Computed values

| compound | symmetry | case | method | remark | result |
|---|---|---|---|---|---|
| Co2VNb | P4/mmm, no. 123 | (110) face, 5.9 Å thick | DFT-PBEsol | doubtful | density of states within about 0.2 eV of the Fermi energy 0.955 states/eV per atom; largest atomic spin magnetic moment 0.000 μ_B |
| AuAg2In | I-4m2 | (100) surface, 8.3 Å film | HISS | doubtful | density of states within about 0.2 eV of the Fermi energy 0.262 states/eV per atom |
| FeTa | Pm-3m, no. 221 | (110) face, 6.4 Å thick | DFT-HSE06 | - | density of states within about 0.2 eV of the Fermi energy 0.570 states/eV per atom; electron spin polarization in an energy window around E_F -2.40 %; largest atomic spin magnetic moment 2.364 μ_B |
| Nb7Rh6 | R-3m | (10-11) surface, 4.4 Å film | DFT-HSE06 | - | density of states within about 0.2 eV of the Fermi energy 0.912 states/eV per atom |
| Al2Au3 | Pnma, no. 62 | (100) face, 11.9 Å thick | DFT-HSE06 | - | density of states within about 0.2 eV of the Fermi energy 0.278 states/eV per atom |
| Ni4Rh5 | I4/mmm, no. 139 | - | DFT-HSE06 | - | density of states within about 0.2 eV of the Fermi energy 0.368 states/eV per atom; electron spin polarization in an energy window around E_F -30.13 %; largest atomic spin magnetic moment 1.285 μ_B |
| Sc3RhGaAl2Sn2 | Amm2 | (010) surface, 6.0 Å film | DFT-r2SCAN | doubtful | density of states within about 0.2 eV of the Fermi energy 0.587 states/eV per atom |
| AgAuCaSr | - | (110) surface slab, ~8 Å thick, outermost Ag replaced by Hg | HISS | - | density of states within about 0.2 eV of the Fermi energy 0.692 states/eV per atom |
| La2Ni2Zn | Immm | (100) surface, 6.5 Å film | HSE12s+SOC | - | density of states within about 0.2 eV of the Fermi energy 0.665 states/eV per atom |
| SnSiTe3 | P-31m, no. 162 | atomically thin sheet, 2-layer stack | DFT (LDA) | - | density of states within about 0.2 eV of the Fermi energy 0.384 states/eV per atom |
| WTi5Ge2Si2 | Cmmm, no. 65 | (010) face, 6.5 Å thick | HISS | - | density of states within about 0.2 eV of the Fermi energy 0.437 states/eV per atom |
| HfB (hafnium monoboride) | Cmcm, no. 63 | (001) face, 11.2 Å thick | DFT-r2SCAN | - | density of states within about 0.2 eV of the Fermi energy 0.512 states/eV per atom |